Computed values

## AuGa [Pnma], (001) surface, 12.7 Å film
DFT-PBEsol results
mean distance to the nearest neighbour: 2.604 Å
distance between the film's outermost nuclei: 11.33 Å
shortest distance between two atoms: 2.569 Å

## CoCu5 (001) [P2/m, #10], 12.4-Å-thick slab
DFT-PBEsol results
mean distance to the nearest neighbour: 2.473 Å
distance between the film's outermost nuclei: 10.24 Å
shortest distance between two atoms: 2.473 Å

## AgCuS2 [P21/c], (010) surface, 7.2 Å film
DFT-PBE results
mean distance to the nearest neighbour: 2.270 Å
distance between the film's outermost nuclei: 4.940 Å
shortest distance between two atoms: 2.117 Å

## In3PAsSb (11-20) [P3m1, #156], 8.9-Å-thick slab
DFT-PBE results
mean distance to the nearest neighbour: 2.648 Å
distance between the film's outermost nuclei: 7.780 Å
shortest distance between two atoms: 2.545 Å

## FeB-type hafnium monosilicide (001), 10.5-Å-thick slab
DFT-PBE results
mean distance to the nearest neighbour: 2.565 Å
distance between the film's outermost nuclei: 9.513 Å
shortest distance between two atoms: 2.425 Å

## BaFe2S4 [I4/m], (100) surface, 3.6 Å film
DFT (LDA) results
remark: doubtful
mean distance to the nearest neighbour: 2.248 Å
distance between the film's outermost nuclei: 2.922 Å
shortest distance between two atoms: 2.088 Å

## Cd5STe4 [R3m], (11-20) surface, 6.7 Å film
DFT (LDA) results
mean distance to the nearest neighbour: 2.658 Å
distance between the film's outermost nuclei: 4.995 Å
shortest distance between two atoms: 2.438 Å

## Ta2NbN3 [P-62m], (10-10) surface, 18.0 Å film
DFT-PBEsol results
mean distance to the nearest neighbour: 2.055 Å
distance between the film's outermost nuclei: 17.02 Å
shortest distance between two atoms: 1.965 Å

## tetragonal FeTe [P4/nmm], sheet, 4 layers
rev-vdW-DF2 results
mean distance to the nearest neighbour: 2.561 Å
height between the outermost atoms: 23.28 Å
mean spacing of the layers: 6.534 Å

## wurtzite ZnSe [P63mc], (10-10) surface, 3.5 Å film
DFT-r2SCAN results
mean distance to the nearest neighbour: 2.371 Å
distance between the film's outermost nuclei: 1.626 Å
shortest distance between two atoms: 2.371 Å

## columbium (001), 4.9-Å-thick slab
DFT-PBEsol results
mean distance to the nearest neighbour: 2.716 Å
distance between the film's outermost nuclei: 2.850 Å
shortest distance between two atoms: 2.716 Å

## monoclinic AlNbO4 [C2/m], (100) surface, 11.7 Å film
DFT-PBE results
mean distance to the nearest neighbour: 1.873 Å
distance between the film's outermost nuclei: 10.25 Å
shortest distance between two atoms: 1.788 Å